First-principles data

V, (111) film, about 8 Å thick | LDA | E_vac − E_F: 4.03 eV
Ti2Rh4Ni2B in I4/mmm, (101) surface, 17.7 Å film | PBEsol | E_vac − E_F: 5.31 eV
Ti3Nb2C2N3 in I4/mmm, (001) surface, 10.8 Å film | PBEsol (remark: doubtful) | E_vac − E_F: 4.03 eV
GaIn₂SeTe₂(100) surface in I4mm, 6.3-Å-thick slab | PBEsol | E_vac − E_F: 4.53 eV
HfPt₂S₃Se₃, arsenic-on-sulfur substitution (site 2 of 3) in a sheet, 1 out of 9 | HSE06 (remark: doubtful) | E_vac − E_F: 6.05 eV
F₄LiV(100) surface in Cmmm, 9.6-Å-thick slab | r2SCAN | E_vac − E_F: 7.23 eV
CNNbTi(110) surface in I4₁md, 9.2-Å-thick slab | r2SCAN+SOC | E_vac − E_F: 3.40 eV
GaAlAs2 in Imm2, (100) surface, 5.6 Å film | LDA | E_vac − E_F: 5.00 eV